Task: estimate the r2SCAN0 result for HfMoSb4 in Cm (remark: doubtful).
Answer: calculated widest gap in the density of states around E_F 0.834 eV and calculated energy gap between occupied and unoccupied states 0.834 eV

Q: What does HSE06 hybrid DFT give for Ag substituting for Cu (site 1 of 2) in BeCu2SnTe4 in I-4 (site fraction 1/8) (remark: doubtful)?
A: The calculated widest gap in the density of states around E_F is 0.901 eV.

Q: What does HISS give for GaS2 in P-1?
A: The calculated widest gap in the density of states around E_F is 2.644 eV and the calculated energy gap between occupied and unoccupied states is 2.644 eV.

Task: estimate the HSE12s result for a neutral Se vacancy defect (next to 3 Bi) in BiGaSe3 in P-1 (calculated in a cell of 30 atoms).
Answer: calculated widest gap in the density of states around E_F 0.810 eV and calculated energy gap between occupied and unoccupied states 0.810 eV

Task: estimate the GW (G₀W₀@r2SCAN) result for P substituting for As in half-Heusler AsIrTi (site fraction 1/16).
Answer: calculated widest gap in the density of states around E_F 0.970 eV and calculated energy gap between occupied and unoccupied states 0.970 eV

Q: What does HSE06 hybrid DFT give for AgAsSnTe3 in P21/m?
A: The calculated widest gap in the density of states around E_F is 0.677 eV and the calculated energy gap between occupied and unoccupied states is 0.677 eV.

Task: estimate the DD-RSH-CAM result for a neutral Sn antisite on the Se site (next to 3 Ca, 1 Mn and 2 Sn) in Ca2MnSe4Sn in P2/m (calculated in a cell of 32 atoms) (remark: doubtful: the run may have ended in a false, metastable or unconverged electronic or spin state).
Answer: calculated widest gap in the density of states around E_F 0.789 eV and net μ_spin per cell 18 μ_B

Q: What does r2SCAN meta-GGA give for Sb substituting for Ge (site 2 of 2) in Ge3In2Mg3N8 in P-4 (site fraction 1/6)?
A: The calculated widest gap in the density of states around E_F is 1.332 eV and the calculated energy gap between occupied and unoccupied states is 0.000 eV.

Task: estimate the MS-PBEl result for a neutral Pb vacancy defect in Cd3PbS4 in Pm (calculated in a cell of 32 atoms).
Answer: calculated widest gap in the density of states around E_F 1.463 eV and calculated energy gap between occupied and unoccupied states 1.463 eV

Task: estimate the WC result for a neutral Sr vacancy defect in a sheet of Cl2O4Sr (calculated in a cell of 28 atoms).
Answer: calculated widest gap in the density of states around E_F 2.385 eV and calculated energy gap between occupied and unoccupied states 0.000 eV

Q: What does PBE0 give for CdMgO4Zn2 in Cmmm?
A: The calculated widest gap in the density of states around E_F is 3.309 eV and the calculated energy gap between occupied and unoccupied states is 3.309 eV.

Q: What does HSE06 hybrid DFT give for a neutral Ca antisite on the Co site in C2CaCoO6 in R-3 (calculated in a cell of 40 atoms)?
A: The calculated widest gap in the density of states around E_F is 4.591 eV, the calculated energy gap between occupied and unoccupied states is 4.591 eV, the net μ_spin per cell is 9 μ_B and the maximum local spin moment is 2.716 μ_B.